Computed values

According to RPBE, interstitial N at the (113) TB in C54-type TiSi₂ (one impurity atom per 0.72 nm², a being the shortest cell edge and c the longest) (remark: not checked against measurements) has a most negative segregation energy from an interstitial site in bulk TiSi₂ (negative if segregation is favoured) of -1.73 eV.